DFT results

Within GGA-PBEsol, Cs2PdS2 [Immm] is found to have a mean atomic volume of 28 A^3/atom.
CsRbCa2Bi2 [P4mm] was studied in TPSS, where its enthalpy of formation equals -0.8 eV/atom.
CrRu₂Si [R3̄m, rhombohedral] was studied in HSE, where its calculated band gap equals 0.7 eV.
Within GGA-PBEsol, Pd8Te [I4/mmm] (+1% uniaxial strain along [001]) is found to have a mean atomic volume of 15 A^3/atom.
Al4PAs2Sb [P-42m] (on the lattice of Ga4PAs2Sb) was studied in HISS, where its calculated band gap equals 1.5 eV.
Au₂Na₅Ag [P4̄m2, tetragonal] was studied in GGA-PBEsol, where its ρ equals 5.938 g/cc, its mean nearest-neighbour distance equals 2.991 angstrom, its a equals 4.856 angstrom, its unit-cell parameter c equals 7.314 angstrom, its Ag–neighbour distance averaged over the 12 closest atoms equals 3.110 angstrom and its Na–neighbour distance averaged over the 12 closest atoms equals 3.182 angstrom.
Within MS1, TiV [P2₁/m, monoclinic] is found to have a calculated band gap of 0.0 eV.
MgCaZn₃O₅ [Imm2, orthorhombic] was studied in SevenNet-l3i5 (machine-learned potential), where its enthalpy of formation equals -1.9 eV/atom.